First-principles data

r2SCAN+rVV10 predicts that the reaction MoO2Cl2 → MoOCl2* + O* at a full inhibitor layer of pyridine (bound by pyridine → C5H4N* + ½ H2; 5.2 per nm²) on bare cubic TaN(100), distorted (in-plane cell area 1.54 nm²) (remark: not checked against measurements; the adsorbed precursor is ionized, so this holds only at about one per cell; the ideal slab's distortion is peculiar to this cell; the reference layer relaxed to a lower form) has an activation energy from the adsorbed state of 1.65 eV.

transition-state theory on optB88-vdW//r2SCAN+rVV10 predicts that the reaction HfCp2Me2 → Hf(C5H5)Me2* + C5H5* (HfCp2Me2 = bis(cyclopentadienyl)dimethylhafnium) at a full inhibitor layer of acetic acid (bound by AcOH → C2H3O2* + ½ H2; 7.6 per nm²), less one molecule per cell, on bare ruthenium(0001) (1.57 nm² slab cell, gas phase at 10 Pa) (remark: not checked against measurements; a surface atom is drawn up, over an unknown barrier; from a constrained structure, not a true saddle; its electronic state is in doubt; with estimated vibrations) has a log10 of the first-order rate constant for reaction of the adsorbed species, in s⁻¹, at 250 °C of -45.2.

r2SCAN+rVV10 predicts that the reaction MoOCl4 → MoCl2* + O* + Cl* + Cl* (in which further bonds part too) on W(110), with half a layer of O in threefold hollows (2×1) (1.13 nm² cell) (remark: not checked against measurements) has a final-state energy with products adsorbed, relative to reactants at infinite separation of -5.25 eV.

transition-state theory on r2SCAN+rVV10 predicts that MoCl5 adsorbed on a full inhibitor layer of pentanenitrile (bound by BuCN → C5H8N* + ½ H2; 2.8 per nm²) on TiN(100) (clean surface) (in-plane cell area 1.78 nm²) (remark: not checked against measurements; with estimated vibrations) has an Arrhenius Ea for molecular desorption at 400 °C of 3.69 eV, a log10(ν_des / s⁻¹) for desorption of the intact molecule at 400 °C of 19.3, a base-10 logarithm of the rate constant for desorption of the intact molecule in s⁻¹ at 250 °C of -16.3, a base-10 logarithm of the rate constant for desorption of the intact molecule in s⁻¹ at 400 °C of -8.4 and a base-10 logarithm of the rate constant for desorption of the intact molecule in s⁻¹ at 550 °C of -3.4.

transition-state theory on r2SCAN+rVV10 predicts that the reaction [C9H17N2]* + Ru(tmm)(CO)3 → [C9H17N2]Ru(tmm)(CO)2* + CO (Ru(tmm)(CO)3 = tricarbonyl(trimethylenemethane)ruthenium) at a full inhibitor layer of 1,3-diisopropylimidazol-2-ylidene (bound by IiPr + H* → C9H17N2*; 0.7 per nm²) on methylated amorphous SiO2 (a model of SiOCH), with 2.8 Si-CH3 and 1.4 OH per nm² (1.45 nm² cell, gas at 10 Pa) (remark: not checked against measurements; a higher saddle may lie on the way; an upper limit; from a constrained structure, not a true saddle; one patch of a glass that a learned potential made; the slab may have a lower form; with estimated vibrations) has an Arrhenius activation energy of the surface reaction starting from the adsorbed state at 250 °C of 2.51 eV, a lg(A/s⁻¹) for the forward reaction of the adsorbed reactant, T = 250 °C of 13.1, a log10 of the first-order rate constant for reaction of the adsorbed species, in s⁻¹, at 250 °C of -11.1 and a log10 γ (γ = reaction probability per collision) at 250 °C of -24.4.

transition-state theory on optB88-vdW//r2SCAN+rVV10 gives the reaction Ru(C6H6)(chd·H)* + H2 → RuH(C6H6)* + chd·H2 on Si(100)-(2×1), with one H on each dimer atom, carrying the product of Si-H* + Ru(C6H6)(chd) → Si-Ru(C6H6)(chd·H)* (1.18 nm² cell, gas at 10 Pa) (remark: not checked against measurements; a higher saddle may lie on the way; a lower path may exist; the saddle covers only part of the step) a log10 of the first-order rate constant for reaction of the adsorbed species, in s⁻¹, at 250 °C of 2.6.

transition-state theory on r2SCAN+rVV10 gives the reaction Mo(MeCp)(CO)2(NO) → O* + C8H7MoNO2* (Mo(MeCp)(CO)2(NO) = dicarbonyl(methylcyclopentadienyl)(nitrosyl)molybdenum) at a full inhibitor layer of aniline (bound by aniline → C6H6N* + ½ H2; 2.6 per nm²) on bare molybdenum(110) (1.54 nm² slab cell, gas phase at 10 Pa) (remark: not checked against measurements; a spectator ligand has slipped on or left its metal; other bonds change too; the inhibitors move aside, over an unknown barrier; with estimated vibrations) a lg(k_rev/s⁻¹), T = 250 °C of 1.2.

transition-state theory on r2SCAN+rVV10 predicts that the reaction O-H* + Hf(NMe2)4 → O-Hf(NMe2)3* + HNMe2 (Hf(NMe2)4 = tetrakis(dimethylamido)hafnium) at a full inhibitor layer of FC6H4NH2 (bound by FC6H4NH2 + OH* → C6H5NF* + H2O; 3.3 per nm²), less one molecule per cell, on a-HfO2 slab with 6.7 surface OH per nm² (1.19 nm² slab cell, gas phase at 10 Pa) (remark: not checked against measurements; one patch of a glass that a learned potential made; with estimated vibrations) has a base-10 logarithm of the per-site net rate in s⁻¹ at 150 °C, assuming no competing reactions of -0.2, a base-10 logarithm of the per-site net rate in s⁻¹ at 250 °C, assuming no competing reactions of -1.4 and a base-10 logarithm of the per-site net rate in s⁻¹ at 350 °C, assuming no competing reactions of -2.1.